Compound  Case  Functional  Remark  Result
aqueous cleavage of the Si-O bond of Si(OH)3-OH by acetic acid  3 further explicit waters, etchant at 1 mol/L, associative path  ωB97M-V/C-PCM//B3LYP-D4  this method missed its lab check  Gibbs energy of the addition intermediate at 25 °C measured from the isolated reactants 52.5 kJ mol⁻¹
cleavage of the Y–O bond by HF in water for the YF2(H2O)-OY(OH)2(H2O) cluster model of Y2O3  3 further explicit waters, etchant at 1 mol/L, a path on which the metal first binds the new group  LC-ωPBE-D3(BJ)/SMD//B3LYP-D4  this method missed its lab check; includes the metal's uptake of water; the metal may hold too few waters; forms with a further bridge, which can be much lower, were left out  Gibbs free energy of the intermediate (bond intact, new non-water ligand on the metal) relative to the separated reactants at 25 °C -118.8 kJ mol⁻¹; relative free energy of TS2 at 25 °C (Y-O cleavage, separated reactants taken as zero) -90.2 kJ mol⁻¹
the aqueous cleavage of the Si-Si bond of Si(OH)3-SiH3 (a cluster model of silicon) by water (helped by H3PO4)  3 further explicit waters, etchant at 1 mol/L, associative path  ωB97M-V/C-PCM//B3LYP-D4  this method missed its lab check  Gibbs energy of the addition intermediate at 25 °C measured from the isolated reactants 63.6 kJ mol⁻¹
cleavage of the Ga–O bond by NH3 in water for the Ga(OH)2(H2O)-OGa(OH)2(H2O) cluster model of Ga2O3  3 further explicit waters, etchant at 1 mol/L, a path on which the metal first binds the new group  ωB97M-V/SMD//B3LYP-D4  this method missed its lab check; includes the metal's uptake of water; the metal may hold too few waters; forms with a further bridge, which can be much lower, were left out  Gibbs free energy of the intermediate (bond intact, new non-water ligand on the metal) relative to the separated reactants at 25 °C -20.5 kJ mol⁻¹; relative free energy of TS2 at 25 °C (Ga-O cleavage, separated reactants taken as zero) 3.1 kJ mol⁻¹
Si-H bond of Si(OSiH3)2(SiH3)-H, a model cluster for native silicon oxide, oxidized by aqueous H2SO5  3 further explicit waters, etchant at 1 mol/L, its parts already together, multistep oxidation  r²SCAN-D4/SMD//B3LYP-D4  this method missed its lab check; a structure keeps a stray imaginary mode  Gibbs energy of the addition intermediate at 25 °C measured from the isolated reactants 56.9 kJ mol⁻¹
H2O2 oxidation of the Si–H bond of the Si model cluster Si(SiH3)2(OH)–H in water  3 further explicit waters, etchant at 1 mol/L, multistep oxidation  PBE0-D3(BJ)/SMD//B3LYP-D4  this method missed its lab check  Gibbs energy of the addition intermediate at 25 °C measured from the isolated reactants 71.9 kJ mol⁻¹; Gibbs free energy of TS2 (H–O formation, Si–H and O–O cleavage, H transfer) relative to the separated reactants at 25 °C 107.7 kJ mol⁻¹